A top Li atom (originally bonded to 5 F) carrying 1 dmae (the surface has 1 F fewer; dmae = 2-dimethylaminoethoxide) on LiF(100) (1.18 nm² cell) was studied in r2SCAN+rVV10, where its Bader partial charge on the lithium atom equals 0.91 e, its total Bader charge of the ligands equals -0.89 e, its outward relaxation of the Li atom equals 0.22 Å, its length of the shortest bond between Li and a surface atom equals 2.00 Å and its residual coordination number of the Li atom to the surface equals 4.
A Ga–vacancy defect pair (Ga_As–Va_As) in GaAs (charge -1) was studied in r²SCAN, where its Ga Bader charge (one atom, 1.6 Å from the defect center) equals 0.35 e, its Ga Bader charge (one atom, 2.0 Å from the defect center) equals -0.05 e, its Ga Bader charge (one atom, 3.0 Å from the defect center) equals 0.46 e, its average partial charge from Bader analysis of 2 gallium atoms 3.1 Å away from the defect center equals 0.45 e, its As Bader charge (one atom, 3.3 Å from the defect center) equals -0.65 e and its Ga Bader charge (one atom, 3.5 Å from the defect center) equals 0.61 e.
cyclo[CH2CH2CH2CH2CHCH] adsorbed on Ir(100) was studied in rev-vdW-DF2, where its ΔZPE_ads equals -0.07 eV, its Bader net charge Q_ads equals 0.01 e, its ΔΦ upon adsorption (1 adsorbate per 1.19 nm²) equals -0.97 eV and its upper end of the adsorbate's harmonic vibrational spectrum equals 3002 cm^-1.
Within binary-encounter-Bethe (BEB) theory on G0W0 levels//ωB97X-D3(BJ), gaseous WCl5(SMe) (name: pentachloro(methanethiolato)tungsten) (remark: not checked against measurements) is found to have a total electron impact ionisation cross-section at 10 eV of 0.0312 Å², a total electron impact ionisation cross-section at 12 eV of 1.02 Å², a total electron impact ionisation cross-section at 15 eV of 4.85 Å², a total electron impact ionisation cross-section at 20 eV of 12.2 Å², a total electron impact ionisation cross-section at 30 eV of 21.7 Å² and a total electron impact ionisation cross-section at 50 eV of 28.6 Å².
Within RPBE//rev-vdW-DF2, the NH₂* + O* → NH* + OH* step on Sc/Si-terminated ScSi(010) in the c < a < b axis setting (remark: not checked against measurements) is found to have a surface reaction energy ΔE, each adsorbate in its own cell of 0.82 eV.
Within rev-vdW-DF2, NH2NH adsorbed on Mo(321) precovered with 6.3 I per nm² (1.11 nm² cell) is found to have a Bader net charge Q_ads of -0.49 e, an adsorbate-induced work function change of -0.12 eV and an upper end of the adsorbate's harmonic vibrational spectrum of 3289 cm^-1.
Within ωB97X-V, the transition state of the gas-phase reaction CoCp(CO) + Si(OH)3(Si(OH)3) → Co(Si(OH)3)2Cp(CO) (triplet path, step 1 of 2; second reactant: a molecular model of an oxygen vacancy, which is an Si-Si bond; surface modeled: silica) (remark: another of the model's groups binds in the highest saddle, which may lie too low) is found to have a length of the Si-Si bond cleaved in the reaction of 2.44 Å, a Mayer BO for the Si-Si bond that undergoes cleavage of 0.68, a Co–Si distance for the shorter bond formed in the reaction of 2.56 Å, a Mayer bond order (MBO) of the shorter Co–Si bond made in the reaction of 0.28, a Co–Si distance for the longer bond formed in the reaction of 2.68 Å and a Mayer bond order of the longer Co-Si bond formed in the reaction of 0.31.
Within r2SCAN+rVV10//rev-vdW-DF2, an adsorbed Cl atom on the Si-terminated CoSi₂(111) surface precovered with 5.4 Co atoms/nm² (1.12 nm² cell) (remark: the same calculation in rev-vdW-DF2 missed its lab check on clean surfaces; may include the slab's own magnetism) is found to have an adsorption energy ΔE_ads (exothermic negative) of -3.54 eV and a shift in adsorption energy vs. the clean surface (positive if weaker) of -0.17 eV.